Crystal	Symmetry	Method	Remark	Energy of mixing ΔE_mix (reference states: NiTeO and CoTeO, both in space group P4/nmm) [meV/atom]
tetragonal Co1 Ni1 O2 Te2	P4mm, No. 99	OFR2	doubtful: the cell and its end members may not have kept one structure	-39.02